diamond cubic Si in Fd-3m, In on Si's site next to interstitial Co, charge 0, spin 1, about C3v symmetry, nucleus: Si with 4 Si at 2.35 to 2.36 Å, 4.51 Å from the atom with the most spin, mean of 3 alike; DD-PBE0 on HSE06 geometries (remark: the isotropic part lacks core polarization); ²⁹Si a_iso: -3.08 MHz; ²⁹Si dipolar hyperfine coupling T (A∥ = a_iso + 2T): -0.52 MHz
3C-silicon carbide in F-43m, Mn atom occupying a Si lattice site, 3C polytype, charge +1, spin 1, about Td symmetry, nucleus: Si with 4 C at 1.88 to 1.91 Å, 3.1 Å from the atom with the most spin, mean of 12 alike; PBEsol on HSE06 geometries (remark: may be spin-contaminated; the isotropic part lacks core polarization); ²⁹Si a_iso: -13.9 MHz; ²⁹Si dipolar hyperfine coupling T (A∥ = a_iso + 2T): -1.37 MHz